First-principles data

With r2SCAN meta-GGA, we obtain for Al<sub>2</sub>CoZr<sub>6</sub> in P-62m (remark: the magnetic order is undecided) a net magnetic moment of 0.14 μB/atom. Calculations on Zn<sub>2</sub>Nb<sub>7</sub>Y in P4/mmm with r2SCAN meta-GGA yield a formation energy of -0.07 eV/atom. With r2SCAN meta-GGA, we obtain for Li7Cu4Si4 in P-4m2 a density of 3.63 g/cm³, a cohesive energy of 3.24 eV/atom and a states at Fermi level of 0.284 per eV per atom. Calculations on Ti<sub>3</sub>B<sub>4</sub>Sb in P-6m2 with r2SCAN meta-GGA yield a formation energy of -0.88 eV/atom. Calculations on Sc2AsSe in P63/mmc with r2SCAN meta-GGA yield a net magnetic moment of 0.00 μB/atom. Calculations on TlAsTe2 in R-3m with HSE06 hybrid DFT yield a calculated least direct gap of 0.71 eV. With the Bethe-Salpeter equation (on r2SCAN's bands), we obtain for CeSrKSbO<sub>6</sub> in F-43m a total oscillator strength of the first bright exciton of 0.98 per nm³, a height of the lowest singlet exciton above the lowest triplet of 4.0 meV, a binding energy of the lowest singlet exciton by the Bethe-Salpeter equation of 1.103 eV and a height of the first bright exciton above the lowest singlet of 376 meV. With DFT (PBE), we obtain for Li<sub>8</sub>OF<sub>3</sub> in R-3m a density of 1.40 g/cm³, an energy above competing phases of 81 meV/atom, a cohesive energy of 3.48 eV/atom and a states at Fermi level of 0.13 per eV per atom.